WC predicts that Mn (manganese metal) [No. 139] (P = 6 GPa) (remark: doubtful: it includes the strain energy of another functional's geometry) has an enthalpy referenced to the body-centred cubic phase of -82.74 meV per atom.